Calculated properties

| crystal | symmetry | theory | result |
|---|---|---|---|
| PdPt | I4₁/amd | r²SCAN | site-projected magnetic moment of Pd 0.40 μ_B; site-projected magnetic moment of Pt 0.56 μ_B |
| AgPuH₂Cl₈ | P-1 | r²SCAN+rVV10 | band center ε_1s − E_VBM of occupied H states -5.19 eV; occupation n_3p per Cl atom 5.3; band center ε_3p − E_VBM of occupied Cl states -1.97 eV |